Compound & Symmetry & System & Theory & Remark & Result \\
\hline
diamond cubic elemental silicon & Fd-3m & B–vacancy pair, q = 0, point group Cs & RPBE at r2SCAN's lattice & - & average B–Si bond length (3 bonds of the defect B, 64-site supercell, single k-point) 2.033 angstrom \\
zinc-blende Si$_{0.5}$Ge$_{0.5}$ & F-43m & interstitial B atom, ordered alloy host, Cs-symmetric defect with charge -1 & RPBE at r2SCAN's lattice & the defect has a further local mode, which wasn't calculated; may depend on the cell's size and k-points & mean B–Si distance (defect B to 3 Si neighbours) 2.053 angstrom \\
4H-carborundum & - & C-site O complexed with C-site B, 4H polytype, charge state +1, point group Cs & RPBE at r2SCAN's lattice & - & mean B–Si distance (defect B to 3 Si neighbours) 1.889 angstrom; mean O–Si distance (defect O to 3 Si neighbours) 1.940 angstrom \\